Simulation summary

[LAK on r2SCAN geometries] low-density a-InGaZnO4 (ρ = 5.53 g/cm³), O atom (bonded to 1 In, 2 Ga and 1 Zn; 3.66 Å from the defect) at interstitial H (charge -1; as H on metal; nearest metals Zn at 1.6 Å, Zn at 2.0 Å, Zn at 2.6 Å, Ga at 3.1 Å and Ga at 3.2 Å) (remark: such values missed their lab check; a learned potential made the glass; usually not the lowest form at this charge; the sign means little, as η is near 1): electric quadrupole coupling constant C_Q of the O-17 nucleus = -2.79 MHz